Calculated properties

Compound; System; Functional; Remark; Shortest bond from adsorbate F to surface Ta [Å]
HF adsorbed on bare θ-TaN(0001), ending in Ta; coverage 1.12 per nm², reacted: split into F (on Ta) and H (on Ta), 1 F-H bond opened; rev-vdW-DF2; the surface is metastable, as it has a lower form; 2.19